ordered Ga$_{0.8}$Al$_{0.2}$N (space group #119) (-1.5% isotropic strain within the (100) plane) was studied in PBEsol, where its electron effective mass equals 0.19 m_e. BN (space group #194) (under biaxial strain of +2% in the (0001) plane, other dimensions fixed) was studied in rVV10, where its lowest optical phonon at the zone centre (negative if imaginary) equals 35.64 cm⁻¹. HfGeSi2O8 (space group I-4m2) (+2% biaxial strain in the (110) plane) was studied in PBEsol, where its lattice constant a equals 6.353 Å, its lattice constant c equals 6.114 Å, its density equals 5.863 g/cm³, its mean distance to the nearest neighbour equals 1.707 Å, its shortest distance from O to its first shell of neighbours equals 1.628 Å and its longest distance from O to its first shell of neighbours equals 1.663 Å. Within vdW-DF-cx, VWN$_{2}$ (space group #38) (under uniaxial strain of +3% in the [001] direction) is found to have a density of states within about 0.2 eV of the Fermi level of 0.512 states/eV per atom.